{"formula": "a-SiO2 (4.1 OH/nm²)", "case": "(tert-butylimido)tris(dimethylamido)tantalum adsorbed on a full inhibitor layer of (dimethylamino)trimethylsilane (bound by SiMe3(NMe2) + H* → SiC3H9* + C2H7N; 2.8 per nm²), 1.45 nm² periodic slab model", "xc": "rev-vdW-DF2//r2SCAN+rVV10", "remark": "not checked against measurements; one patch of a glass that a learned potential made; the slab has a lower form", "molecular E_ads, negative for exothermic adsorption [eV]": -0.59}
{"formula": "(110)-oriented W with a (2×1) superstructure of O in threefold hollows (one O per two surface W atoms)", "case": "reaction [C2H6N]* + HfCl4 → Cl* + [C2H6N]HfCl3* at a full inhibitor layer of (dimethylamino)trimethylsilane (bound by SiMe3(NMe2) → SiC3H9* + C2H6N*; 1.2 per nm²), 1.70 nm² periodic slab, gas held at 10 Pa", "xc": "transition-state theory on optB88-vdW//r2SCAN+rVV10", "remark": "not checked against measurements; a higher saddle may lie on the way; an unconfirmed saddle; other bonds change too; with estimated vibrations", "Arrhenius activation energy Ea with the adsorbed state as initial state, T = 250 °C [eV]": 1.13, "log10 of the first-order rate constant for reaction of the adsorbed species, in s⁻¹, at 250 °C": 2.2, "log10 of the reverse rate constant in s⁻¹ at 250 °C": 0.1, "lg(rf / s⁻¹) per site, reverse reaction excluded, T = 250 °C": 2.2}